Calculated properties

Crystal	Case	Theory	Remark	Change in vacuum level on adsorption (after minus before) [eV]
amorphous SiO2 surface at a coverage of 4.1 OH per nm²	adsorbed product of the step O-H* + Si(nPr)Cl3 → O-SiCl3* + C3H8, areal coverage of 0.69 per square nanometer	r²SCAN on r²SCAN+rVV10 geometries	one small patch, and a learned potential made the glass; the surface is metastable, as it has a lower form; the product may have lower forms	0.22